* MgGd$_2$Ge$_2$ in P4/mbm, (100)-plane biaxial strain: +1%, cell clamped out of plane: PBEsol density of states within about 0.2 eV of the Fermi energy 0.345 states/eV per atom, spin polarisation of the electronic states near the Fermi level -5.43 %, max. atomic spin moment m$_s$ 6.821 μ_B, strain energy 2.177 meV atom⁻¹, average in-plane stress (σ$_{xx}$ + σ$_{yy}$)/2 (tensile > 0) 1.718 GPa
* ordered NbAs$_{0.5}$P$_{0.5}$ in Imm2, (001)-plane biaxial strain: -2.25%, cell clamped out of plane: revTPSS density of states within about 0.2 eV of the Fermi energy 0.167 states/eV per atom
* AuBiH$_4$ in Cmmm, at 6 gigapascals: LDA density of states within about 0.2 eV of the Fermi energy 0.210 states/eV per atom
* TaMoCo$_2$ in Cmmm: SCAN density of states within about 0.2 eV of the Fermi energy 0.825 states/eV per atom, average Fermi velocity 4.404 10⁵ m/s
* Cr3Si-type triniobium aluminide: WC density of states within about 0.2 eV of the Fermi energy 1.532 states/eV per atom
* HgPBr in Cm, (001) plane strained biaxially by -0.75%: PBE+D3(BJ) density of states within about 0.2 eV of the Fermi energy 0.131 states/eV per atom, strain energy 1.004 meV atom⁻¹, average in-plane stress (σ$_{xx}$ + σ$_{yy}$)/2 (tensile > 0) -0.756 GPa
* dhcp palladium: AM05 density of states within about 0.2 eV of the Fermi energy 2.183 states/eV per atom, average Fermi velocity 2.385 10⁵ m/s, energy difference ΔE with respect to the I4/mmm phase -29.23 meV atom⁻¹
* FeGa$_2$S$_4$ (iron thiogallate), two-dimensional crystal, ε$_{biax}$ = +1.5% in plane: PBEsol density of states within about 0.2 eV of the Fermi energy 0.578 states/eV per atom, spin polarisation of the electronic states near the Fermi level -52.31 %, max. atomic spin moment m$_s$ 3.212 μ_B, mean in-plane 2D stress (positive = tensile) 2.162 N/m
* ZnY in Pm$\bar{3}$m, with the lattice vectors of MgY: r²SCAN density of states within about 0.2 eV of the Fermi energy 0.878 states/eV per atom, average Fermi velocity 4.425 10⁵ m/s
* RuMoGe2Si2 in Amm2: r²SCAN density of states within about 0.2 eV of the Fermi energy 0.509 states/eV per atom
* CoPtSi$_2$ in Pmc2$_1$, (001) plane strained biaxially by +2.25%: PBEsol density of states within about 0.2 eV of the Fermi energy 0.179 states/eV per atom, strain energy 12.68 meV atom⁻¹, average in-plane stress (σ$_{xx}$ + σ$_{yy}$)/2 (tensile > 0) 7.023 GPa
* VNbO$_4$ in Cmmm: PBE density of states within about 0.2 eV of the Fermi energy 0.514 states/eV per atom, spin polarisation of the electronic states near the Fermi level 82.00 %, max. atomic spin moment m$_s$ 1.795 μ_B
* ordered HgS$_{0.5}$Se$_{0.5}$ in R$\bar{3}$m, with the lattice vectors of Pb$_2$SSe: LDA density of states within about 0.2 eV of the Fermi energy 0.563 states/eV per atom, average Fermi velocity 5.010 10⁵ m/s, single-crystal elastic constant C11 43.03 GPa, single-crystal elastic constant C12 18.71 GPa, single-crystal elastic constant C13 10.32 GPa, single-crystal elastic constant C33 51.14 GPa
* TiNbN$_2$ in P4/mmm, shear strain of +1.5% between the [110] and [001] directions: PBEsol density of states within about 0.2 eV of the Fermi energy 0.463 states/eV per atom, average Fermi velocity 7.679 10⁵ m/s, strain energy 1.023 meV atom⁻¹, shear component of the stress tensor 2.156 GPa
* SrGeCO in P3m1: r²SCAN+rVV10 density of states within about 0.2 eV of the Fermi energy 0.932 states/eV per atom, average Fermi velocity 2.036 10⁵ m/s
* Al$_2$W$_3$ in C2/m, with the lattice vectors of Ti$_2$W$_3$: PW91 density of states within about 0.2 eV of the Fermi energy 0.402 states/eV per atom
* ZrCrN2 in P-3m1: PBE (remark: not the ground state) density of states within about 0.2 eV of the Fermi energy 0.314 states/eV per atom, average Fermi velocity 3.718 10⁵ m/s, spin polarisation of the electronic states near the Fermi level 42.27 %, max. atomic spin moment m$_s$ 2.503 μ_B
* Ru$_2$Cu in P4/mmm: LDA (VWN) density of states within about 0.2 eV of the Fermi energy 1.508 states/eV per atom, average Fermi velocity 3.783 10⁵ m/s
* CaF2-type cobalt disilicide: TPSS density of states within about 0.2 eV of the Fermi energy 0.336 states/eV per atom, average Fermi velocity 7.578 10⁵ m/s
* ordered PtGe$_{0.5}$Si$_{0.5}$ in P4/mmm, at 8 gigapascals: PBEsol+SOC density of states within about 0.2 eV of the Fermi energy 0.485 states/eV per atom, average Fermi velocity 6.302 10⁵ m/s
* PdMg in Pm$\bar{3}$m, with the lattice vectors of PdAl: PBEsol density of states within about 0.2 eV of the Fermi energy 0.432 states/eV per atom, average Fermi velocity 7.765 10⁵ m/s
* Sr$_2$ZrRuO$_6$ in I4/m, (001) plane strained biaxially by +1%: LDA density of states within about 0.2 eV of the Fermi energy 0.317 states/eV per atom, spin polarisation of the electronic states near the Fermi level -64.95 %, max. atomic spin moment m$_s$ 1.384 μ_B
* ReSSe in R3m: LDA density of states within about 0.2 eV of the Fermi energy 0.673 states/eV per atom, average Fermi velocity 3.610 10⁵ m/s
* Re$_3$Al in Cmcm: SCAN density of states within about 0.2 eV of the Fermi energy 0.668 states/eV per atom